Simulation summary

Within rVV10, rhombohedral Na₂HfI₆ [R3̄] (remark: without LO-TO splitting) is found to have a highest zone-center phonon of 160 cm⁻¹.
orthorhombic WMoRh₂ [Pmmm] was studied in PET-OMat-S (machine-learned potential) (remark: without LO-TO splitting), where its highest zone-center phonon equals 236 cm⁻¹.